Within DFT-r2SCAN, Pd2AuHg (Fm-3m) is found to have a crystallographic density Dx of 15.03 g/cm³, a formation energy ΔEcp relative to the most competing phases of -14 meV per atom, an E_coh of 3.23 eV atom⁻¹ and an electronic density of states at the Fermi level N(EF) of 0.30 per eV per atom.

Ba8Mn13Pd3O40 (P2/m) was studied in r2SCAN+U, where its crystallographic density Dx equals 5.79 g/cm³ and its formation energy ΔEcp relative to the most competing phases equals 3 meV per atom.

BaFeH8 (P4/nmm) was studied in DFT-r2SCAN, where its crystallographic density Dx equals 3.62 g/cm³, its formation energy ΔEcp relative to the most competing phases equals 8 meV per atom and its E_coh equals 2.78 eV atom⁻¹.

Within DFT-r2SCAN, Sr2AsI (R-3m) is found to have a crystallographic density Dx of 4.33 g/cm³ and an E_coh of 3.63 eV atom⁻¹.

Within DFT-r2SCAN, Heusler Ru2TiSn (Fm-3m) is found to have a crystallographic density Dx of 10.02 g/cm³, a formation energy ΔEcp relative to the most competing phases of -137 meV per atom and an E_coh of 5.78 eV atom⁻¹.

Ti4RhCd (P4/mmm) was studied in DFT-r2SCAN, where its crystallographic density Dx equals 6.72 g/cm³, its formation energy ΔEcp relative to the most competing phases equals 22 meV per atom, its E_coh equals 4.56 eV atom⁻¹ and its electronic density of states at the Fermi level N(EF) equals 0.67 per eV per atom.

Within DFT-PBE, Ta2Ni (Fddd) is found to have a crystallographic density Dx of 14.78 g/cm³, a formation energy ΔEcp relative to the most competing phases of 18 meV per atom, an E_coh of 7.24 eV atom⁻¹ and an electronic density of states at the Fermi level N(EF) of 1.16 per eV per atom.

Mg2CdSb2 (P-4m2) was studied in DFT-r2SCAN, where its crystallographic density Dx equals 4.58 g/cm³ and its E_coh equals 2.29 eV atom⁻¹.

Within DFT-r2SCAN, 3C-SiC is found to have a crystallographic density Dx of 3.22 g/cm³, a formation energy ΔEcp relative to the most competing phases of -299 meV per atom and an E_coh of 6.44 eV atom⁻¹. When SiC (F-43m) is measured, the density is 3.2 g/cm³ (cubic, 298 K) and the cohesive energy is 6.34 eV per atom (β (cubic)).

β-Zn2V2O7 (C2/m) was studied in r2SCAN+rVV10, where its crystallographic density Dx equals 4.36 g/cm³, its formation energy ΔEcp relative to the most competing phases equals 14 meV per atom and its E_coh equals 5.27 eV atom⁻¹.

Ca5Mn4O10 (C2) was studied in r2SCAN+U, where its crystallographic density Dx equals 3.93 g/cm³.

Within DFT-r2SCAN, MnNiAs (P4/nmm) is found to have a crystallographic density Dx of 7.48 g/cm³, a formation energy ΔEcp relative to the most competing phases of 10 meV per atom, an E_coh of 3.99 eV atom⁻¹ and an electronic density of states at the Fermi level N(EF) of 0.51 per eV per atom.

L10 NiCu was studied in DFT-r2SCAN, where its crystallographic density Dx equals 9.32 g/cm³, its formation energy ΔEcp relative to the most competing phases equals 80 meV per atom, its E_coh equals 4.19 eV atom⁻¹ and its electronic density of states at the Fermi level N(EF) equals 0.92 per eV per atom.

Within DFT-r2SCAN, AlHSe (P21/m) is found to have a crystallographic density Dx of 3.28 g/cm³, a formation energy ΔEcp relative to the most competing phases of -1 meV per atom and an E_coh of 3.41 eV atom⁻¹.

ZrTa2Te6 (P-31m) was studied in r2SCAN+D4, where its crystallographic density Dx equals 7.83 g/cm³ and its electronic density of states at the Fermi level N(EF) equals 0.568 per eV per atom.

LaAuO2 (R-3m) was studied in DFT-r2SCAN, where its crystallographic density Dx equals 7.87 g/cm³, its formation energy ΔEcp relative to the most competing phases equals 62 meV per atom and its E_coh equals 5.63 eV atom⁻¹.

Ba3Al8 (Immm) was studied in DFT-r2SCAN, where its crystallographic density Dx equals 3.42 g/cm³, its formation energy ΔEcp relative to the most competing phases equals 42 meV per atom, its E_coh equals 3.41 eV atom⁻¹ and its electronic density of states at the Fermi level N(EF) equals 0.41 per eV per atom.

TiV2O7 (P21/m) was studied in r2SCAN+rVV10, where its crystallographic density Dx equals 3.12 g/cm³, its formation energy ΔEcp relative to the most competing phases equals 70 meV per atom and its E_coh equals 6.17 eV atom⁻¹.

Within r2SCAN+rVV10, Ag2AuCl4 (P-1) is found to have a crystallographic density Dx of 5.61 g/cm³ and an E_coh of 2.71 eV atom⁻¹.

Within DFT-r2SCAN, VCrBC (Cmcm) is found to have a crystallographic density Dx of 6.05 g/cm³, a formation energy ΔEcp relative to the most competing phases of -14 meV per atom, an E_coh of 6.02 eV atom⁻¹ and an electronic density of states at the Fermi level N(EF) of 0.47 per eV per atom.

IrPSe (R3) was studied in DFT-r2SCAN, where its crystallographic density Dx equals 10.11 g/cm³, its formation energy ΔEcp relative to the most competing phases equals 5 meV per atom and its E_coh equals 5.10 eV atom⁻¹. Experimentally, IrPSe (pyrite type, P213) has a density of 10.3 g/cm³ (298 K, ordered, X-ray density).

Within DFT-r2SCAN, LuB2C (P4/mbm) is found to have a crystallographic density Dx of 8.47 g/cm³, a formation energy ΔEcp relative to the most competing phases of 240 meV per atom, an E_coh of 6.47 eV atom⁻¹ and an electronic density of states at the Fermi level N(EF) of 0.25 per eV per atom.

Within r2SCAN+rVV10, Y2ICl2 (C2/m) is found to have a crystallographic density Dx of 4.33 g/cm³, a formation energy ΔEcp relative to the most competing phases of 30 meV per atom and an E_coh of 4.47 eV atom⁻¹.

V2F5 (C2/c) was studied in DFT-r2SCAN, where its crystallographic density Dx equals 3.76 g/cm³ and its E_coh equals 5.10 eV atom⁻¹.